According to DFT-PBEsol, CuAl2-type AgIn2 ((001) plane strained biaxially by -1%) has a ρλ along the c-axis of 9.954 10⁻¹⁶ Ω m² and a direction-averaged in-plane stress σip (positive for tension) of -1.414 GPa.